When cubic Mn7O8 in Fm-3m is calculated with PBEsol, on the structure from r2SCAN+U, of the electrons alone, the n_PBEsol is 2.972 and the optical birefringence from the PBEsol functional is 0.000.

When tetragonal FeI4Li in P-42c is calculated with PBEsol, on the structure from r2SCAN+U, of the electrons alone, at long wavelengths, the n_PBEsol is 2.242 and the optical birefringence from the PBEsol functional is 0.161.